Within DFT (PBEsol), Ti2V3C4 [C2/m] is found to have a lowest zone-center optical phonon frequency (negative if imaginary) of 223.2 cm⁻¹.

Sn2GeSi [P-3m1] was studied in DFT (PBEsol), where its lowest zone-center optical phonon frequency (negative if imaginary) equals 27.94 cm⁻¹.

Cd2Hg2ZnS5 [Cm] was studied in DFT (PBEsol), where its lowest zone-center optical phonon frequency (negative if imaginary) equals 25.61 cm⁻¹.

rhombohedral AlGa8Ni6 [R-3, #148] was studied in MACE-MPA-0 (machine-learned potential), where its lowest zone-center optical phonon frequency (negative if imaginary) equals 79.73 cm⁻¹.

Within PET-OMat-S (machine-learned potential), orthorhombic NiPt5Fe6 [Immm, #71] is found to have a lowest zone-center optical phonon frequency (negative if imaginary) of 84.60 cm⁻¹.

Within DFT (PBEsol), rhombohedral InTeS2 [R-3m, #166] is found to have a lowest zone-center optical phonon frequency (negative if imaginary) of 60.60 cm⁻¹.

monoclinic InTlSe [C2/m, #12] was studied in PET-OMat-S (machine-learned potential), where its lowest zone-center optical phonon frequency (negative if imaginary) equals 28.35 cm⁻¹.

Within PET-OMat-S (machine-learned potential), tetragonal ZnFeTa4 [P4/mcc, #124] is found to have a lowest zone-center optical phonon frequency (negative if imaginary) of 66.00 cm⁻¹.

monoclinic Ni8Ir2Fe [C2/m, #12] was studied in DFT (r2SCAN) (remark: doubtful), where its lowest zone-center optical phonon frequency (negative if imaginary) equals 121.1 cm⁻¹.

rhombohedral Ca6Ba [R-3, #148] was studied in PET-MAD-S 1.6 (machine-learned potential), where its lowest zone-center optical phonon frequency (negative if imaginary) equals 42.60 cm⁻¹.

monoclinic Al5Ni4Co [C2/m, #12] was studied in PET-OMat-S (machine-learned potential), where its lowest zone-center optical phonon frequency (negative if imaginary) equals 127.2 cm⁻¹.

Within DFT (PBEsol), tetragonal Al2Ta3 [P4/mbm, #127] is found to have a lowest zone-center optical phonon frequency (negative if imaginary) of 81.04 cm⁻¹.

In5N2PAs2 [R3m] was studied in DFT (PBEsol), where its lowest zone-center optical phonon frequency (negative if imaginary) equals 30.87 cm⁻¹.

Within DFT (PBEsol), monoclinic Mo8WNb2 [C2/m, #12] is found to have a lowest zone-center optical phonon frequency (negative if imaginary) of 113.0 cm⁻¹.

rhombohedral AlPd6La2 [R-3m, #166] was studied in PET-OMat-S (machine-learned potential), where its lowest zone-center optical phonon frequency (negative if imaginary) equals 57.50 cm⁻¹.

tetragonal Cs2SbOF5 [I4mm, #107] was studied in SevenNet-0 (machine-learned potential), where its lowest zone-center optical phonon frequency (negative if imaginary) equals 12.54 cm⁻¹.